First-principles data

Task: estimate the DD-RSH-CAM result for Se on the Zn site in ordered Cd0.75Zn0.25Se (No. 215) (remark: further charges may be stable).
Answer: (+2/+1) defect level above the top of the valence band 0.45 eV, (+2/+1) defect level below the bottom of the conduction band 1.77 eV, (+1/0) defect level above the top of the valence band 0.73 eV, (+1/0) defect level below the bottom of the conduction band 1.49 eV, (0/-2) defect level above the top of the valence band 2.01 eV and (0/-2) defect level below the bottom of the conduction band 0.20 eV